DFT results

## Ti5Re3OsPd [Pm], (101) surface
r2SCAN results
surface formation energy: 2.92 J/m^2